Calculated properties

r2SCAN predicts that Ge5Sn3C6 (space group Cm, no. 8) (remark: doubtful: two programs disagree under PBEsol) has an a-axis lattice constant of 28.75 Å and a β (conventional cell) of 95.44 deg.